Computed values

tetragonal B1 Ni1 Rh2 Sc1 (P4/mmm); rev-vdW-DF2; near-Fermi-level density of states (DOS, window half-width ≈ 0.2 eV) 0.061 states/eV per atom
CoInSn4 (P4/mmm), on the lattice of CoAuSn4; LAK (remark: doubtful); near-Fermi-level density of states (DOS, window half-width ≈ 0.2 eV) 0.518 states/eV per atom